Computed values

Q: What does scalar-relativistic ωB97M-V give for an isolated Ge⁰–La⁰ atom pair (lowest electronic state found, relative to the separated-atom limit) (remark: not checked against measurements)?
A: The pair potential V(r) at r = 2.2 Å is -1.523 eV and the pair potential V(r) at r = 2.4 Å is -2.225 eV.

Q: What does scalar-relativistic Hartree-Fock give for an isolated pair of neutral N and Tl atoms (lowest electronic state found, relative to the separate atoms) (remark: not checked against measurements; lacks spin-orbit coupling, which matters here)?
A: The pair potential V(r) at r = 0.8 Å is 175.3 eV, the pair potential V(r) at r = 0.9 Å is 108.7 eV, the pair potential V(r) at r = 1 Å is 68.65 eV, the pair potential V(r) at r = 1.1 Å is 43.86 eV, the pair potential V(r) at r = 1.2 Å is 28.29 eV and the pair potential V(r) at r = 1.3 Å is 18.51 eV.

Q: What does scalar-relativistic r2SCAN give for an isolated pair of neutral F and Fe atoms (lowest electronic state found, relative to the separate atoms) (remark: not checked against measurements)?
A: The pair potential V(r) at r = 0.125 Å is 11313.7 eV, the pair potential V(r) at r = 0.15 Å is 8183.9 eV, the pair potential V(r) at r = 0.2 Å is 4645.8 eV, the pair potential V(r) at r = 0.25 Å is 2882.2 eV, the pair potential V(r) at r = 0.3 Å is 1922.7 eV and the pair potential V(r) at r = 0.35 Å is 1345.6 eV.

Task: estimate the scalar-relativistic ωB97M-V result for an isolated Ne⁰–Rh⁰ atom pair (lowest electronic state found, relative to the separated-atom limit) (remark: not checked against measurements).
Answer: pair potential V(r) at r = 0.2 Å 8433.6 eV, pair potential V(r) at r = 0.25 Å 5201.0 eV, pair potential V(r) at r = 0.3 Å 3386.4 eV, pair potential V(r) at r = 0.35 Å 2322.8 eV, pair potential V(r) at r = 0.4 Å 1663.2 eV and pair potential V(r) at r = 0.45 Å 1218.6 eV

Q: What does scalar-relativistic LDA give for an isolated Y⁰–Ba⁰ atom pair (lowest electronic state found, relative to the separated-atom limit) (remark: not checked against measurements)?
A: The pair potential V(r) at r = 0.35 Å is 8342.2 eV, the pair potential V(r) at r = 0.4 Å is 5716.4 eV, the pair potential V(r) at r = 0.45 Å is 4097.3 eV, the pair potential V(r) at r = 0.5 Å is 3043.2 eV, the pair potential V(r) at r = 0.6 Å is 1752.5 eV and the pair potential V(r) at r = 0.7 Å is 1024.2 eV.

Q: What does scalar-relativistic PBE0 give for an isolated Si⁰–Bi⁰ atom pair (lowest electronic state found, relative to the separated-atom limit) (remark: not checked against measurements)?
A: The pair potential V(r) at r = 0.6 Å is 980.2 eV, the pair potential V(r) at r = 0.7 Å is 594.2 eV, the pair potential V(r) at r = 0.8 Å is 365.2 eV and the pair potential V(r) at r = 0.9 Å is 227.2 eV.

Q: What does scalar-relativistic ωB97M-V give for an isolated Si⁰–Zr⁰ atom pair (lowest electronic state found, relative to the separated-atom limit) (remark: not checked against measurements)?
A: The pair potential V(r) at r = 0.2 Å is 10369.0 eV, the pair potential V(r) at r = 0.25 Å is 6366.9 eV, the pair potential V(r) at r = 0.3 Å is 4148.4 eV, the pair potential V(r) at r = 0.35 Å is 2856.4 eV, the pair potential V(r) at r = 0.4 Å is 2058.1 eV and the pair potential V(r) at r = 0.45 Å is 1514.9 eV.

Q: What does scalar-relativistic CCSD(T) give for an isolated He⁰–Rh⁰ atom pair (lowest electronic state found, relative to the separated-atom limit) (remark: not checked against measurements)?
A: The pair potential V(r) at r = 2.4 Å is 0.150 eV, the pair potential V(r) at r = 2.6 Å is 0.095 eV and the pair potential V(r) at r = 2.8 Å is 0.059 eV.

Task: estimate the scalar-relativistic MP2 result for an isolated Ti⁰–Ge⁰ atom pair (lowest electronic state found, relative to the separated-atom limit) (remark: not checked against measurements).
Answer: pair potential V(r) at r = 0.6 Å 658.7 eV, pair potential V(r) at r = 0.7 Å 391.5 eV, pair potential V(r) at r = 0.8 Å 247.6 eV, pair potential V(r) at r = 0.9 Å 158.7 eV, pair potential V(r) at r = 1 Å 101.6 eV and pair potential V(r) at r = 1.1 Å 64.77 eV

Task: estimate the scalar-relativistic CCSD(T) result for an isolated pair of neutral N and Al atoms (lowest electronic state found, relative to the separate atoms) (remark: not checked against measurements).
Answer: pair potential V(r) at r = 0.7 Å 89.20 eV, pair potential V(r) at r = 0.8 Å 57.61 eV, pair potential V(r) at r = 0.9 Å 37.55 eV, pair potential V(r) at r = 1 Å 23.38 eV, pair potential V(r) at r = 1.1 Å 13.40 eV and pair potential V(r) at r = 1.2 Å 6.726 eV

Task: estimate the scalar-relativistic PBE0 result for an isolated pair of neutral Al and Ag atoms (lowest electronic state found, relative to the separate atoms) (remark: not checked against measurements).
Answer: pair potential V(r) at r = 1.1 Å 63.01 eV, pair potential V(r) at r = 1.2 Å 39.65 eV, pair potential V(r) at r = 1.3 Å 25.20 eV, pair potential V(r) at r = 1.4 Å 16.02 eV, pair potential V(r) at r = 1.5 Å 9.958 eV and pair potential V(r) at r = 1.6 Å 5.944 eV

Task: estimate the scalar-relativistic LDA result for an isolated Mg⁰–P⁰ atom pair (lowest electronic state found, relative to the separated-atom limit) (remark: not checked against measurements).
Answer: pair potential V(r) at r = 0.9 Å 68.46 eV, pair potential V(r) at r = 1 Å 46.27 eV, pair potential V(r) at r = 1.1 Å 32.26 eV, pair potential V(r) at r = 1.2 Å 22.88 eV, pair potential V(r) at r = 1.3 Å 16.25 eV and pair potential V(r) at r = 1.4 Å 11.39 eV